Computed values

formula; symmetry; case; method; result
PbSn2PoTe2; #139; -; r2SCAN+rVV10; theoretical band gap 0.2 eV
BaB2C16; Cmmm; -; DFT-r2SCAN; "share of the positive part of the expansion at 300 K that modes with a negative Grüneisen parameter cancel, by r2SCAN 72 %; mean linear thermal expansion at 300 K in the full quasi-harmonic approximation by r2SCAN 1.1 10⁻⁶/K"
HgAsP; #33; -; r2SCAN+rVV10; net moment 0.0 μB per atom
YPdSi2; Cmcm; (021) surface; r2SCAN+rVV10; work function 3.3 eV
CuCdAuSiTe4; #82; temperature: 600, bands: hse06, carriers: electrons, doping: 19; strained cells' levels (r2SCAN, without spin-orbit coupling); electrons' deformation potential 6.3 eV
Ta3C2S2; #166; -; DFT-r2SCAN; "spin polarisation of the current, negative for the minority spin 0.00 %; lowest plasma frequency of any direction 2.26 eV; highest plasma frequency of any direction 3.33 eV; resistivity times mean free path 18.8 10⁻¹⁶ Ω m²; resistivity times mean free path, along the best axis 14.9 10⁻¹⁶ Ω m²; resistivity times mean free path, along the worst axis 40.0 10⁻¹⁶ Ω m²"
L12 TiAl3; Pm-3m; spin-orbit: if heavy; linear response in r2SCAN; electron-phonon coupling λ in r2SCAN, with any correction for spin-orbit coupling 0.33
VWO5; #62; -; r2SCAN+U; theoretical least direct gap 1.79 eV